Calculated properties

Compound, Symmetry, System, Method, Remark, Result
monoclinic HfO2, P21/c, "La on Hf's site next to W on Hf's site, charge -1, spin 1, about C1 symmetry, nucleus: La with 7 O at 2.24 to 2.45 Å, part of the defect, 3.36 Å from the atom with the most spin", DD-PBE0 on HSE06 geometries, hardly checked against measurements for such a metal; the isotropic part lacks core polarization, ¹³⁹La Fermi contact hyperfine coupling 4.87 MHz; b(¹³⁹La) (A∥ = a_iso + 2b) 0.57 MHz
beta-Ga2O3, C2/m, "Sr on Ga's site, charge +2, spin 3/2, on the Ga site with 6 O at a mean 2.00 Å, about Cs symmetry, nucleus: Ga with 4 O at 1.81 to 1.87 Å, 3.89 Å from the atom with the most spin, mean of 2 alike", r2SCAN on HSE06 geometries, "a lower, rearranged state exists; a state with opposed spins is lower; the ground state is unsure; the sign means little, as η is near 1", C_Q(⁶⁹Ga) -29.5 MHz
a single Al adatom at a B step (with a triangular microfacet) of Rh(111), -, -, DFT-PBEsol, the same calculation in r2SCAN+rVV10 missed its lab check on metal adatoms, "E_ads at the step foot (vs. free atom, negative = bound) -5.687 eV"
ordered Hf₀.₅Zr₀.₅O₂, No. 7, "substitutional Ag impurity at the Hf site, net spin 1 μB at charge -2 and 0 μB at charge -3", DFT-r2SCAN, such energies were too low in their lab check, "vertical PL energy, conduction band electron captured by the defect at q = -2 1.31 eV; vertical defect-to-conduction-band transition energy, initial charge -3 3.14 eV"
aluminum nitride, -, "defect pair of a substitutional Sc impurity at the Al site and a substitutional Ti impurity at the Al site, charge +1", DFT-r2SCAN, such values missed their lab check, "ΔE_B(N 1s) w.r.t. perfect bulk (initial-state approx., 1 atom, 1.2 Å from defect center) 0.99 eV; ΔE_B(N 1s) w.r.t. perfect bulk (initial-state approx., 1 atom, 2.0 Å from defect center) 1.22 eV; N 1s binding-energy shift from the defect-free crystal in the initial-state approximation (average of 2 atoms 2.6 Å from the defect center) 0.23 eV; N 1s binding-energy shift from the defect-free crystal in the initial-state approximation (average of 2 atoms 3.0 Å from the defect center) 0.99 eV; ΔE_B(N 1s) w.r.t. perfect bulk (initial-state approx., 1 atom, 3.4 Å from defect center) 0.29 eV; ΔE_B(N 1s) w.r.t. perfect bulk (initial-state approx., 1 atom, 4.3 Å from defect center) 0.74 eV"
the gas-phase silylation WOF4 + SiHCl3 → WO(SiCl3)F3 + HF, -, -, transition-state theory with Eckart tunneling on PBE0-D3(BJ)//ωB97X-D3(BJ) (ωB97X-V for some structures), not checked against measurements, "log10 k at 100 °C (high-pressure limit, k in cm³ molecule⁻¹ s⁻¹) -41.1; log10 k at 200 °C (high-pressure limit, k in cm³ molecule⁻¹ s⁻¹) -35.6; log10 k at 300 °C (high-pressure limit, k in cm³ molecule⁻¹ s⁻¹) -31.9; log10 k at 400 °C (high-pressure limit, k in cm³ molecule⁻¹ s⁻¹) -29.3"
ordered In₀.₂₅Al₀.₇₅P, No. 215, "substitutional F impurity at the P site, an ordered alloy", G₀W₀@r2SCAN + r2SCAN relaxation energies, the host's gap may be too narrow; not converged with the cell's size; not checked against measurements, trap level E_t − E_v (0/2+) 0.99 eV
amorphous InGaO_x (In/Ga = 1/1), -, "Ga atom (bonded to 4 O; 2.62 Å from the defect) at an O vacancy with one H 2.1 Å away (charge -1; as H on metal; the missing O was bonded to 2 In and 1 Ga; the metals nearest to the vacant site are Ga at 1.6 Å, In at 2.0 Å, In at 2.2 Å, In at 3.7 Å and Ga at 3.7 Å)", DFT-r2SCAN, "such values missed their lab check; a learned potential made the glass; it may ionize in a larger cell; metals trap two of the electrons, and in HSE06 such forms are almost never as stable as charge +1", quadrupole interaction constant C_Q of the ⁷¹Ga nucleus -19.4 MHz; η_Q 0.83